Compound & Case & Theory & Remark & Change in peak energy of the proposed reaction pathway from the clean surface, both referenced to the gas phase [eV] \\
\hline
dissociation of adsorbed O$_2$ into 2 O adatoms on Ir(211) at an acetylacetonate coverage of 1.6 nm⁻² & 1.82 nm² cell, acac: acetylacetonate & RPBE//rev-vdW-DF2 & the layer has a lower arrangement that the search missed; the search may have missed a lower arrangement of the layer; no saddle was found on the path; the clean surface's cell may differ in width & -0.07 \\